We ran LDA on an ordered In0.5Ga0.5Sb(100) slab (Pmn2_1, No. 31) (6.6 Å film) and found that its valence band maximum below the vacuum level is 5.10 eV.

We ran PBE+D3 on the (0001) surface of ilmenite-type ZnSnO3 (R-3) (4.7 Å film) (remark: doubtful: it includes the strain energy of another functional's geometry) and found that its surface formation energy is 0.96 J m-2.

We ran optB88-vdW on a two-dimensional structure of Ca2CuO2Br2 (remark: doubtful) and found that its density of states N(E) averaged over approximately EF ± 0.4 eV is 0.112 states/eV per atom.

When Y2In2Ga3AlN8 (Pm, No. 6) is calculated with LAK (remark: doubtful: it includes the strain energy of another functional's geometry), the mixing enthalpy with respect to Pm In4Ga3AlN8 and Pm Y4Ga3AlN8 is 20.99 meV per atom.

When a sheet of Sn3PbSe4 is calculated with HSE06 (remark: doubtful), the valence band maximum below the vacuum level is 4.57 eV.

We ran optB88-vdW on V substituting for Ta in TaWO4 (P-6m2) (1 in 4) (remark: doubtful: it includes the strain energy of another functional's geometry) and found that its substitutional energy is -0.05 eV.

When the (001) surface of PbHfO3 (Pnma) (11.6 Å film) is calculated with LDA, the valence band maximum below the vacuum level is 5.55 eV.

When B2 AlPd is calculated with PBE, the density of states N(E) averaged over approximately EF ± 0.2 eV is 0.314 states/eV per atom.

We ran LAK on a sheet of InBr3 (C2/m) (1 layer) and found that its electron affinity (EA) is 3.83 eV.

We ran GLLB-SC on a two-dimensional structure of BaPbSn2F8 (C2/m, No. 12) (2 layers) and found that its calculated smallest direct gap is 6.560 eV.

We ran HSE06@PBE on a (110)-cut slab of MgTe (about 12 Å thick) and found that its calculated Eg is 1.24 eV.

We ran PW91 on neutral hydrogen in an interstitial position (H_i) in Mn3O4 (I4_1/amd, No. 141) (28-atom cell) (remark: doubtful: the moment doesn't fit the electron count, so bands are partly filled on this k-mesh) and found that its total spin magnetic moment of the cell is 12.89 μB and its highest spin moment of any atom is 4.135 μB.

When Co4NiSi10 (C2/m) is calculated with LDA, the density of states N(E) averaged over approximately EF ± 0.4 eV is 0.264 states/eV per atom.

When a (11-20)-cut slab of MgSe (about 8 Å thick, with S for the outermost Se) is calculated with r2SCAN+rVV10, the valence band maximum below the vacuum level is 6.61 eV.

We ran LDA on silver replacing iridium (Ag_Ir) in Ti3IrSi4 (Pm, No. 6) (1 in 4) and found that its lattice constant a is 4.882 Å, its unit-cell edge length b is 3.710 Å, its lattice parameter c is 6.183 Å, its average distance from the dopant site to its 7 nearest neighbors is 2.621 Å and its ΔV_atom/V_atom is 1.389 %.

When a zinc blende GaBi(110) slab (F-43m, No. 216) (4.5 Å film) is calculated with PBEsol, the valence band maximum below the vacuum level is 4.40 eV.

When neutral interstitial bromine (Br_i) in matlockite-type BaFBr (24-atom cell, from the pure elements) is calculated with SevenNet-0 (machine-learned potential) (remark: doubtful), the E_form is 1.47 eV.

We ran HSE03 on Mg2CdZnTeSO2 (Pm, No. 6) and found that its calculated Eg is 0.46 eV.

We ran MACE-MPA-0 (machine-learned potential) on iron replacing niobium (Fe_Nb) in D0a NbNi3 (1 in 8) and found that its substitutional energy is 1.26 eV.

When an ordered NbAs0.5P0.5(010) slab (Imm2, No. 44) (5.1 Å film) is calculated with LDA, the E_vac − EF is 4.65 eV.

When HfTiO4 (I41/amd) is calculated with SevenNet-l3i5+D3(BJ) (machine-learned potential), the maximum phonon frequency at Γ (simulation cell) is 895.0 cm⁻¹.

When a LiBi2(010) slab (Cmcm, No. 63) (22.9 Å film) is calculated with rVV10, the E_vac − EF is 4.14 eV.

We ran r2SCAN on manganese replacing lithium (Mn_Li) in LiPdAl2 (Fm-3m, No. 225) (1 in 8) and found that its lattice constant a is 6.043 Å, its average distance from the dopant site to its 8 nearest neighbors is 2.547 Å and its ΔV_atom/V_atom is -0.732 %.

When a Ni2MnGa(100) slab (I4/mmm, No. 139) (3.7 Å film) is calculated with MACE-MPA-0 (machine-learned potential), the surface formation energy is 1.65 J m-2.

When tellurium replacing arsenic (Te_As) (next to 6 Ca and 3 Hg) in Ca3Hg3As2P (P3, No. 143) (1 in 6) is calculated with PBE, the lattice constant a is 7.882 Å, the lattice parameter c is 4.236 Å, the average distance from the dopant site to its 9 nearest neighbors is 3.304 Å and the ΔV_atom/V_atom is 3.903 %.

We ran PBE on a neutral vacant silicon site (Va_Si) (next to 2 C) in Si2C (Imm2, No. 44) (30-atom cell) and found that its maximum host-atom displacement is 0.528 Å.

We ran r2SCAN on Ca5Si3 (Fmmm, No. 69) (remark: doubtful) and found that its density of states N(E) averaged over approximately EF ± 0.4 eV is 0.320 states/eV per atom.

When HfZrGeSi3 (C2, No. 5) is calculated with PET-OMat-S (machine-learned potential), the atomic volume is 16.9 Å3/atom.

When a two-dimensional structure of 1T-TiSe2 (P-3m1, No. 164) (2 layers) is calculated with r2SCAN, the E_vac − EF is 5.48 eV.

We ran PBE+D3(BJ) on germanium replacing gallium (Ge_Ga) (next to 1 In and 3 Te) in InGaSeTe (P3m1, No. 156) (1 in 8) (remark: doubtful: the moment doesn't fit the electron count, so bands are partly filled on this k-mesh) and found that its total spin magnetic moment of the cell is 0.556 μB and its highest spin moment of any atom is 0.054 μB.

We ran PET-OMat-S (machine-learned potential) on BiSb3 (Fm-3m, No. 225) and found that its E_form is 0.26 eV per atom.

We ran PET-OMat-S (machine-learned potential) on a TiNb3C2N2(11-20) slab (P-6m2, No. 187) (6.1 Å film) and found that its surface formation energy is 2.58 J m-2.